First-principles data

Within PET-OMat-S (machine-learned potential), B2PN [#115] is found to have an excess enthalpy over a mechanical mixture of F-43m BP and F-43m BN of 532.4 meV atom⁻¹.